DFT results

Formula	Symmetry	Functional	Formation energy [eV/atom]
trigonal Al38VN39	P31m, trigonal	DFT-r2SCAN	-1.6
trigonal LiCu3AlSbO6	P312, trigonal	DFT-r2SCAN	-1.7
tetragonal TmRu2Si2	I4/mmm, tetragonal	DFT-r2SCAN	-1.0
hexagonal LiIr	P-6m2, hexagonal	DFT-r2SCAN	-0.3